Calculated properties

Calculations on Ba$_2$CdCl$_6$ (P2$_1$/c) with r²SCAN+rVV10 yield a cell volume per atom of 28.2 Å³/atom. With r²SCAN, we obtain for melilite-type Ca$_2$MgSi$_2$O$_7$ a net magnetic moment μ of 0.00 μB per atom. With optB86b-vdW, we obtain for PbPo (Fm-3m) a formation enthalpy of -0.25 eV atom⁻¹. Calculations on ZnTeO$_4$ (P2/c) with r²SCAN yield a mass per unit volume of 6.39 g/cc, a formation energy with respect to competing phases of -24 meV/atom and an E$_{coh}$ of 3.76 eV atom⁻¹. Calculations on Mn2VGe (Fm-3m) with r²SCAN+rVV10 yield a maximum atomic magnetic moment μ$_{max}$ of 3.46 μB, a saturation magnetisation μ_0M_s of 1.04 T and an absolute spin polarisation at the Fermi level of 43 %. Calculations on the (1 1 2) facet of ordered InAs$_{0.5}$P$_{0.5}$ (P-4m2) with r²SCAN yield a r2SCAN E$_{ads}$(CH$_4$, molecular) of -0.10 eV. With r²SCAN, we obtain for the (001) surface of Sc2O (I41/amd) a r2SCAN E$_{ads}$(H$_2$, molecular) of -0.42 eV. Calculations on the (10-17) surface of Tm2GeTe (R-3m) with r²SCAN yield a γ$_{surf}$ of 0.85 J m⁻².